Relaxed structures from a DFT study of Mo(N(CH3)2)4 adsorbed on Mo(321) precovered with 3.0 N(CH3)2 per nm²

They can include metastable forms and reference structures, such as a clean host or a free molecule. Learned potentials proposed many of the starting structures, and made any amorphous part.

A slab (C18H54Mo100N9), relaxed in rev-vdW-DF2 with the first 45 atoms held:
181
Lattice="13.6343 0 0 -5.9991 12.2436 0 0 0 27.5" pbc="T T F"
Mo 0 0 6
Mo 2.363 1.36 6
Mo 4.727 2.721 6
Mo 7.09 4.081 6
Mo 9.453 5.442 6
Mo -1.818 6.802 6
Mo 0.545 8.162 6
Mo 2.909 9.523 6
Mo 5.272 10.883 6
Mo 9.271 0.291 6.841
Mo 11.635 1.652 6.841
Mo 0.364 3.012 6.841
Mo 2.727 4.373 6.841
Mo 5.09 5.733 6.841
Mo 7.453 7.093 6.841
Mo -3.818 8.454 6.841
Mo -1.454 9.814 6.841
Mo 0.909 11.175 6.841
Mo 4.908 0.583 7.683
Mo 7.272 1.943 7.683
Mo 9.635 3.304 7.683
Mo -1.636 4.664 7.683
Mo 0.727 6.025 7.683
Mo 3.09 7.385 7.683
Mo 5.454 8.745 7.683
Mo 7.817 10.106 7.683
Mo -3.454 11.466 7.683
Mo 0.545 0.875 8.525
Mo 2.909 2.235 8.525
Mo 5.272 3.595 8.525
Mo 7.635 4.956 8.525
Mo 9.998 6.316 8.525
Mo -1.272 7.677 8.525
Mo 1.091 9.037 8.525
Mo 3.454 10.397 8.525
Mo 5.817 11.758 8.525
Mo 9.817 1.166 9.366
Mo 12.18 2.526 9.366
Mo 0.909 3.887 9.366
Mo 3.272 5.247 9.366
Mo 5.636 6.608 9.366
Mo 7.999 7.968 9.366
Mo -3.272 9.328 9.366
Mo -0.909 10.689 9.366
Mo 1.454 12.049 9.366
Mo 3.088 0.117 10.235
Mo 5.448 1.467 10.228
Mo 7.809 2.834 10.196
Mo 10.191 4.198 10.201
Mo -1.085 5.562 10.225
Mo 1.269 6.907 10.238
Mo 3.624 8.277 10.218
Mo 5.989 9.653 10.21
Mo -5.279 11.005 10.239
Mo 5.843 4.492 11.042
Mo 8.218 5.842 11.047
Mo 1.661 9.928 11.037
Mo 12.365 0.416 11.093
Mo 1.114 1.781 11.086
Mo 3.468 3.135 11.067
Mo -3.051 7.233 11.065
Mo -0.69 8.58 11.072
Mo 4.022 11.297 11.064
Mo 10.33 2.054 11.841
Mo 6.176 7.498 11.804
Mo 8.003 0.701 11.9
Mo -0.937 3.407 11.884
Mo 1.424 4.765 11.921
Mo 3.813 6.134 11.884
Mo 8.509 8.852 11.868
Mo -2.755 10.22 11.932
Mo -0.365 11.564 11.887
Mo 6.032 2.315 12.74
Mo 8.395 3.719 12.729
Mo 4.218 9.126 12.732
Mo 3.675 0.941 12.799
Mo 10.775 5.03 12.765
Mo -0.494 6.353 12.826
Mo 1.866 7.739 12.806
Mo 6.581 10.489 12.797
Mo -4.717 11.84 12.794
Mo 3.945 3.968 13.433
Mo 6.331 5.344 13.412
Mo 8.684 6.728 13.412
Mo -0.217 9.413 13.445
Mo 12.865 1.347 13.471
Mo 1.578 2.666 13.484
Mo -2.624 8.066 13.451
Mo 2.186 10.816 13.482
Mo 4.503 12.158 13.637
Mo 4.49 6.942 14.232
Mo 8.575 1.663 14.32
Mo 10.923 2.986 14.329
Mo 6.74 8.337 14.286
Mo -2.201 11.039 14.319
Mo 0.206 12.233 14.361
Mo -0.363 4.347 14.485
Mo 2.107 5.641 14.454
Mo -4.551 9.616 14.463
H -2.855 5.906 15.582
H 1.033 9.386 15.594
H 4.868 9.581 15.577
H 6.034 3.08 15.741
N 4.678 11.709 15.743
H 5.527 1.389 15.85
H 1.588 0.34 15.876
H 8.786 6.659 15.86
N -1.93 4.056 16.043
N 3.623 6.283 16.049
H 3.295 10.118 15.996
N -3.446 10.702 16.033
N 0.84 5.155 16.096
H -0.421 6.86 16.103
N 7.903 8.582 16.078
H -0.678 9.521 16.102
Mo 2.57 12.044 16.056
H 6.718 12.141 16.15
N 7.645 1.821 16.244
H 4.446 4.333 16.206
C 4.396 10.376 16.206
H 11.563 1.23 16.348
C 6.214 2.144 16.3
C 10.862 5.205 16.427
C 0.356 9.83 16.357
N 0.517 11.289 16.4
C 11.702 0.158 16.51
H 2.135 3.538 16.547
H 2.737 8.147 16.5
C 8.379 7.316 16.646
H 7.993 3.864 16.652
H 9.847 4.884 16.71
C 4.471 5.294 16.738
H -2.629 8.847 16.671
C -4.022 11.91 16.654
H 5.526 5.63 16.785
C 0.217 6.29 16.797
H 6.94 10.312 16.808
H 9.374 2.784 16.984
C 8.284 2.871 17.047
C 3.373 7.389 16.976
H -0.815 2.577 17.086
C 1.508 4.276 17.07
H 7.55 6.77 17.139
C -2.988 9.795 17.1
H 2.744 0.212 17.238
H 0.978 6.971 17.204
C 7.261 9.33 17.161
H 5.858 2.27 17.343
C -1.573 3.347 17.278
H -2.345 5.739 17.295
H 4.325 7.865 17.285
H 0.591 9.353 17.33
H 4.611 10.242 17.274
H 9.176 7.474 17.399
H -4.841 11.649 17.35
H -1.185 12.089 17.457
H -0.391 5.943 17.649
H 6.381 8.782 17.554
C -0.139 11.79 17.632
H 5.623 12.185 17.593
H 11.185 2.866 17.749
H 0.793 3.733 17.703
H 2.143 4.872 17.742
H -2.175 10.243 17.692
H 4.132 5.126 17.779
H -3.808 9.571 17.801
H 2.879 7.043 17.907
H 6.41 0.399 18.041
H -1.175 4.053 18.027
H 7.945 9.476 18.018
H 7.971 2.817 18.109
N 2.896 11.883 18.116
H 2.304 9.851 18.193
H -0.136 11.006 18.409
H 9.781 1.515 18.518
C 2.652 10.66 18.848
C 9.41 0.627 19.036
H 3.571 10.296 19.363
H 10.256 0.217 19.632
H 1.89 10.797 19.647
H 8.644 0.956 19.776

A slab (C18H54Mo100N9), relaxed in rev-vdW-DF2 with the first 45 atoms held:
181
Lattice="13.6343 0 0 -5.9991 12.2436 0 0 0 27.5" pbc="T T F"
Mo 0 0 6
Mo 2.363 1.36 6
Mo 4.727 2.721 6
Mo 7.09 4.081 6
Mo 9.453 5.442 6
Mo -1.818 6.802 6
Mo 0.545 8.162 6
Mo 2.909 9.523 6
Mo 5.272 10.883 6
Mo 9.271 0.291 6.841
Mo 11.635 1.652 6.841
Mo 0.364 3.012 6.841
Mo 2.727 4.373 6.841
Mo 5.09 5.733 6.841
Mo 7.453 7.093 6.841
Mo -3.818 8.454 6.841
Mo -1.454 9.814 6.841
Mo 0.909 11.175 6.841
Mo 4.908 0.583 7.683
Mo 7.272 1.943 7.683
Mo 9.635 3.304 7.683
Mo -1.636 4.664 7.683
Mo 0.727 6.025 7.683
Mo 3.09 7.385 7.683
Mo 5.454 8.745 7.683
Mo 7.817 10.106 7.683
Mo -3.454 11.466 7.683
Mo 0.545 0.875 8.525
Mo 2.909 2.235 8.525
Mo 5.272 3.595 8.525
Mo 7.635 4.956 8.525
Mo 9.998 6.316 8.525
Mo -1.272 7.677 8.525
Mo 1.091 9.037 8.525
Mo 3.454 10.397 8.525
Mo 5.817 11.758 8.525
Mo 9.817 1.166 9.366
Mo 12.18 2.526 9.366
Mo 0.909 3.887 9.366
Mo 3.272 5.247 9.366
Mo 5.636 6.608 9.366
Mo 7.999 7.968 9.366
Mo -3.272 9.328 9.366
Mo -0.909 10.689 9.366
Mo 1.454 12.049 9.366
Mo 3.084 0.109 10.237
Mo 5.448 1.472 10.216
Mo 7.813 2.836 10.201
Mo 10.202 4.193 10.207
Mo -1.087 5.558 10.215
Mo 1.277 6.915 10.213
Mo 3.626 8.282 10.214
Mo 5.988 9.657 10.217
Mo -5.282 10.999 10.245
Mo 1.67 9.937 11.032
Mo 12.369 0.431 11.108
Mo 1.106 1.768 11.063
Mo 3.465 3.128 11.083
Mo 5.816 4.494 11.067
Mo 8.211 5.836 11.052
Mo -3.059 7.229 11.056
Mo -0.692 8.589 11.064
Mo 4.03 11.311 11.072
Mo 6.167 7.496 11.826
Mo 7.998 0.706 11.854
Mo 10.347 2.07 11.885
Mo -0.896 3.414 11.919
Mo 1.48 4.774 11.863
Mo 3.812 6.139 11.896
Mo 8.497 8.841 11.874
Mo -2.765 10.2 11.935
Mo -0.364 11.569 11.883
Mo 3.675 0.899 12.742
Mo 8.387 3.73 12.715
Mo 4.217 9.143 12.748
Mo 6.028 2.315 12.755
Mo 10.765 5.035 12.786
Mo -0.485 6.4 12.76
Mo 1.85 7.792 12.771
Mo 6.575 10.493 12.806
Mo -4.725 11.829 12.799
Mo 6.273 5.341 13.448
Mo 8.682 6.706 13.41
Mo -2.608 8.05 13.441
Mo -0.23 9.422 13.438
Mo 12.9 1.338 13.484
Mo 1.627 2.627 13.547
Mo 2.161 10.859 13.477
Mo 3.956 3.95 13.562
Mo 4.503 12.181 13.647
Mo 8.584 1.675 14.271
Mo -0.268 4.362 14.294
Mo 2.046 5.717 14.317
Mo 4.42 7.001 14.264
Mo 6.707 8.307 14.286
Mo -2.204 10.988 14.317
Mo 6.241 0.037 14.366
Mo 10.957 3.125 14.42
Mo -4.571 9.557 14.443
N 2.929 2.978 15.326
H 4.511 1.563 15.362
H 4.703 9.578 15.606
H -2.404 6.146 15.687
H 9.001 6.573 15.73
N 4.654 11.718 15.788
H 1 9.634 15.885
H 1.49 0.108 16.005
H 9.594 3.819 16.018
N -1.498 4.261 16.033
N 3.306 6.484 16.026
C 3.807 2.06 16.052
H 6.237 2.595 16.111
H 1.388 4.316 16.062
H 1.823 7.97 16.096
N 7.911 8.393 16.053
H 3.176 10.21 16.079
N -3.43 10.524 16.05
Mo 2.595 12.213 16.139
H 6.716 11.809 16.246
H 11.867 1.107 16.255
N 8.29 2.173 16.305
H 7.266 4.015 16.258
C 4.296 10.398 16.25
C 2.079 3.501 16.403
N 0.486 11.602 16.425
C 11.766 0.049 16.535
H 4.712 4.954 16.468
C -2.024 5.546 16.525
C 8.441 7.108 16.526
H -0.646 9.796 16.507
H 3.227 1.29 16.579
C 7.114 2.982 16.631
H -2.466 8.718 16.625
C 0.387 10.153 16.638
H 10.359 2.286 16.713
C 9.466 2.927 16.703
C -4.19 11.585 16.729
H 4.378 2.617 16.82
H 1.446 2.69 16.8
C 2.49 7.433 16.782
H -0.576 2.566 16.924
H 7.624 6.445 16.873
H 6.782 9.97 16.9
C 4.209 5.798 16.962
H -1.221 6.121 17.031
C -2.971 9.582 17.083
C -1.018 3.527 17.212
H 2.67 3.897 17.246
C 7.187 8.994 17.178
H -5.082 11.176 17.231
H 10.796 5.389 17.261
H 4.987 6.495 17.332
H 3.119 8.168 17.324
H 4.549 10.235 17.308
H 9.152 7.242 17.366
C 5.763 0.007 17.529
H 5.865 1.093 17.49
H 1.872 6.91 17.541
H 6.347 8.344 17.501
H -1.312 12 17.494
H -3.576 12.054 17.524
H 5.611 12.213 17.631
H 6.925 3.032 17.726
H 9.386 3.38 17.711
H -3.821 9.215 17.68
H 0.719 9.866 17.656
H -0.252 4.116 17.753
H -2.274 10.072 17.788
H 11.799 3.337 17.934
H 3.662 5.433 17.855
H 7.84 9.13 18.063
N 2.773 12.198 18.211
H 2.744 10.073 18.361
H 0.165 11.909 18.5
H 8.424 1.987 18.684
C 2.846 10.969 18.984
C 8.732 1.054 19.156
H 3.807 10.885 19.541
H 9.72 1.22 19.64
H 2.044 10.931 19.752
H 8.015 0.847 19.978

A slab (C18H54Mo100N9), relaxed in rev-vdW-DF2 with the first 45 atoms held:
181
Lattice="13.6343 0 0 -5.9991 12.2436 0 0 0 27.5" pbc="T T F"
Mo 0 0 6
Mo 2.363 1.36 6
Mo 4.727 2.721 6
Mo 7.09 4.081 6
Mo 9.453 5.442 6
Mo -1.818 6.802 6
Mo 0.545 8.162 6
Mo 2.909 9.523 6
Mo 5.272 10.883 6
Mo 9.271 0.291 6.841
Mo 11.635 1.652 6.841
Mo 0.364 3.012 6.841
Mo 2.727 4.373 6.841
Mo 5.09 5.733 6.841
Mo 7.453 7.093 6.841
Mo -3.818 8.454 6.841
Mo -1.454 9.814 6.841
Mo 0.909 11.175 6.841
Mo 4.908 0.583 7.683
Mo 7.272 1.943 7.683
Mo 9.635 3.304 7.683
Mo -1.636 4.664 7.683
Mo 0.727 6.025 7.683
Mo 3.09 7.385 7.683
Mo 5.454 8.745 7.683
Mo 7.817 10.106 7.683
Mo -3.454 11.466 7.683
Mo 0.545 0.875 8.525
Mo 2.909 2.235 8.525
Mo 5.272 3.595 8.525
Mo 7.635 4.956 8.525
Mo 9.998 6.316 8.525
Mo -1.272 7.677 8.525
Mo 1.091 9.037 8.525
Mo 3.454 10.397 8.525
Mo 5.817 11.758 8.525
Mo 9.817 1.166 9.366
Mo 12.18 2.526 9.366
Mo 0.909 3.887 9.366
Mo 3.272 5.247 9.366
Mo 5.636 6.608 9.366
Mo 7.999 7.968 9.366
Mo -3.272 9.328 9.366
Mo -0.909 10.689 9.366
Mo 1.454 12.049 9.366
Mo 3.079 0.114 10.213
Mo 5.459 1.484 10.207
Mo 7.813 2.845 10.226
Mo 10.166 4.205 10.229
Mo -1.103 5.561 10.208
Mo 1.272 6.911 10.216
Mo 3.638 8.281 10.209
Mo 6.012 9.627 10.224
Mo -5.251 10.993 10.21
Mo 12.401 0.396 11.044
Mo 4.02 11.31 11.041
Mo 1.13 1.776 11.074
Mo 3.474 3.153 11.066
Mo 5.846 4.5 11.08
Mo 8.175 5.868 11.113
Mo -3.09 7.224 11.075
Mo -0.722 8.575 11.084
Mo 1.649 9.934 11.06
Mo -0.915 3.41 11.831
Mo -0.351 11.565 11.838
Mo 7.983 0.698 11.885
Mo 10.335 2.066 11.904
Mo 1.442 4.794 11.883
Mo 3.84 6.129 11.901
Mo 6.155 7.496 11.859
Mo 8.563 8.869 11.911
Mo -2.699 10.232 11.913
Mo 3.744 0.993 12.703
Mo -0.553 6.381 12.724
Mo 1.843 7.751 12.709
Mo 6.587 10.554 12.723
Mo 6.084 2.336 12.758
Mo 8.398 3.686 12.806
Mo 10.723 5.062 12.779
Mo 4.208 9.142 12.755
Mo -4.687 11.889 12.884
Mo 12.786 1.304 13.43
Mo 2.175 10.815 13.413
Mo 4.481 12.144 13.428
Mo 1.611 2.541 13.517
Mo 3.915 4.003 13.464
Mo 8.687 6.715 13.541
Mo -2.545 8.034 13.608
Mo -0.24 9.437 13.569
Mo 6.359 5.387 13.715
Mo -4.484 9.663 14.233
Mo -2.096 11.227 14.225
Mo 6.222 0.178 14.281
Mo 10.963 2.856 14.282
Mo -0.396 4.227 14.271
Mo 1.912 5.59 14.291
Mo 4.213 6.976 14.341
Mo 6.757 8.379 14.313
Mo 8.554 1.453 14.484
N 1.357 0.895 14.996
H 0.929 8.923 15.116
H 12.874 0.421 15.287
H 3.466 0.767 15.361
H 4.865 2.997 15.352
N -1.234 8.618 15.387
H 0.415 7.258 15.497
H 7.212 2.862 15.739
C 0.131 8.297 15.716
H 3.473 8.724 15.707
C 0.148 0.83 15.826
H 4.006 4.543 15.839
N 6.117 4.664 15.784
H 2.653 10.832 15.825
C 2.484 0.619 15.895
C 4.897 3.908 16.017
H 8.163 4.355 15.998
N 7.376 0.273 16.083
N 10.11 2.11 16.078
N 0.678 4.811 16.054
H 10.643 0.063 16.174
C 7.231 3.855 16.248
Mo 6.456 6.809 16.185
H -0.11 1.794 16.295
H 2.158 3.332 16.315
H -1.063 6.034 16.292
H 9.918 6.824 16.312
H 8.892 8.685 16.348
H -2.84 9.692 16.259
H 8.351 10.427 16.318
H -3.595 11.848 16.346
N 6.803 8.98 16.397
H 4.96 10.018 16.363
H 9.965 4.184 16.477
C -1.825 9.342 16.523
H 0.261 0.079 16.631
N 4.377 6.994 16.608
C 2 11.293 16.595
H 2.539 1.331 16.743
C 3.445 8.13 16.653
C 8.148 9.406 16.737
C 10.605 0.954 16.819
H 5.9 1.611 16.841
H 2.419 7.751 16.793
H 0.384 8.566 16.757
H -1.219 10.225 16.817
C 1.422 3.887 16.912
C -0.32 5.492 16.902
H 1.231 10.559 16.901
H 6.327 10.966 16.939
C 10.079 3.234 17.016
C 5.874 9.962 16.958
H 4.816 3.508 17.052
C 6.6 0.845 17.194
H 11.619 1.145 17.225
H 7.168 3.677 17.342
N 8.094 6.477 17.323
C 9.528 6.66 17.332
H 0.744 3.164 17.406
H -1.924 8.678 17.403
H -0.862 4.749 17.517
H 3.669 8.822 17.486
H 2.633 11.49 17.481
H 11.035 3.279 17.575
H 0.156 6.212 17.599
H 6.01 0.054 17.697
H 9.951 0.738 17.686
H 1.95 4.421 17.724
H 9.264 3.145 17.762
H 10.036 5.772 17.756
C 4.088 6.229 17.831
H 8.336 9.494 17.831
H 4.692 5.322 17.912
H 3.021 5.947 17.869
H 7.258 1.307 17.958
H 9.829 7.513 17.98
H 5.623 9.733 18.015
H 6.549 6.012 18.707
C 7.644 6.132 18.661
H 4.285 6.863 18.719
H 8.095 5.179 19.013
H 7.918 6.917 19.398
